Simulation summary

r²SCAN+D3(BJ) run on Mg6CdZnS8 (space group P4/mmm), Bi_S (next to 6 Mg), 1/16 substitution finished: calculated highest occupied to lowest unoccupied eigenvalue gap = 0.000 eV
DFT-r2SCAN run on WRuB4 (space group P-6m2) finished: cell volume per atom = 9.2 Å^3/atom
DFT-r2SCAN run on CrRh2 (space group Cmcm) finished: ΔH_f = 0.00 eV per atom
MACE-MPA-0 (machine-learned potential) run on Lu5Ir2(001) surface (space group C2/c), slab thickness = 7.0 Å finished: surface energy γ = 1.12 J/m^2
DFT-PBEsol run on ScHfP2(10-10) surface (space group R-3m), slab thickness = 10.6 Å finished: electron work function = 4.07 eV
DFT-r2SCAN run on YAuSi(10-10) surface (space group P-62m), slab thickness = 12.0 Å finished: density of states within about 0.2 eV of the Fermi energy = 0.278 states/eV per atom
DFT-PBEsol run on Au6InSn3 (space group Cmc21) (remark: without LO-TO splitting) finished: highest phonon wavenumber at q = 0 (without LO–TO splitting) = 155 cm⁻¹
DFT-r2SCAN run on Ta2Pd9Zn (space group P4/mmm), Ti_Ta, 1/8 substitution finished: unit cell dimension a = 3.916 Å, c lattice constant = 11.71 Å, mean distance between the dopant and its 12 nearest neighbours = 2.763 Å, relative change in mean atomic volume = -0.252 %